First-principles data

| crystal | symmetry | method | fully spin-polarised energy range at the top of the valence band [eV] | spin splitting between the conduction band edges [eV] |
|---|---|---|---|---|
| RbZnPuTe3 | Cmcm | r²SCAN+rVV10 | 0.67 | 1.08 |
| Pb2Cu10O4(SeO3)4Cl7 | Cm | r²SCAN+U+rVV10 | 0.09 | 0.09 |
| VCa2O4 | Pbam, No. 55 | r²SCAN+U | 1.15 | 0.67 |
| EuCuTeF | P4/nmm | r²SCAN | 0.88 | 0.04 |
| USn2Se4 | Pbam | r²SCAN+rVV10 | 0.34 | 0.48 |
| MoCrO4 | I41md, No. 109 | r²SCAN+U | 1.20 | 0.85 |
| AgNi2RuO6 | R3 | r²SCAN+U | 0.19 | 0.53 |
| Fe2Ti3SbP6O24 | P1, No. 1 | r²SCAN+U | 0.81 | 0.01 |
| EuAsO2I | P21/m, No. 11 | r²SCAN | 2.76 | 0.02 |
| VO3H2 | C2/c, No. 15 | r²SCAN+U+rVV10 | 1.69 | 0.81 |
| Na3NiSiO7C | P21/m, No. 11 | r²SCAN+U | 0.03 | 2.03 |
| RbPb2CeCl8 | P2/m | r²SCAN+U | 1.28 | 0.48 |
| PuNa2RbI6 | R3, No. 146 | r²SCAN+U | 0.36 | 1.76 |
| Pu2Cs3Cl9 | R-3c, No. 167 | r²SCAN+U | 1.76 | 1.57 |
| FeU3P6O24 | R3, No. 146 | r²SCAN+U | 0.31 | 0.22 |
| CsMnICl6 | C2 | r²SCAN+U+rVV10 | 0.05 | 1.92 |